Calculated properties

crystal & space group & system & theory & remark & E$_{form}$ [eV] \\
\hline
Sc$_2$RuNi & Fm$\bar{3}$m, cubic & neutral Ni-on-Ru antisite, 32-atom cell, from the pure elements & LAK & doubtful: it includes the strain energy of another functional's geometry & 0.7 \\